| Compound | Space group | Case | Theory | Computed smallest valence-to-conduction band gap at the same k-point [eV] |
|---|---|---|---|---|
| Pt3GeSe4 | - | sheet | HSEsol | 0.921 |
| PbHgSeTe | R3m | - | HSE06@PBE | 1.213 |